Calculated properties

Co substituting for Ni at the Σ7 (321)[-111] symmetric tilt grain boundary in CsCl-type NiAl, 3.26 solute atoms per nm² by LDA + Landauer transport (remark: the same calculation in r2SCAN missed its lab check on pure metals' clean boundaries; what a magnetic solute adds depends strongly on the functional; the functionals differ on the solute's moment; may not be converged; its magnetic state is unsure) => change in specific resistance relative to the clean grain boundary 0.196 fΩ m², RA 0.889 fΩ m², R̄ 48.3 %, Landauer–Büttiker conductance per unit area 0.5432 ×10¹⁵ S/m²